Computed values

Calculations on a surface O atom (bonded to Hf, and to Hf of the adsorbate; 0.3 Å below the adsorbate-free surface's top heavy atom) beside the adsorbed product of the step O-H* + O-HfCl3* → (O)2HfCl2* + HCl (earlier: HfCl4 binds at O-H and loses Cl as HCl) on amorphous HfO2 surface with OH at an areal density of 6.7 nm⁻² (adsorbed at an areal density of 0.84/nm²) with r²SCAN+rVV10 (remark: one small patch, and a learned potential made the glass; the product may have lower forms) yield a d_O-Hf of 1.96 Å and a bond length between surface O and adsorbate Hf of 1.94 Å.
With HSE06 at r²SCAN's lattice, we obtain for Hf on Y's site next to interstitial O in cubic Y2O3 [Ia-3] (charge -2, C1 symmetry) an O–Hf bond length at the defect of 2.055 Å.